## Hf (P63/mmc), Sb migration by the vacancy mechanism, on Hf's site, paired with a vacancy of Hf
r²SCAN results
Sb magnetic moment at the saddle point: 0 μ_B
relaxation volume at the saddle point: -11.2 Å^3
shortest Sb-Hf interatomic distance at the saddle point: 3.07 angstrom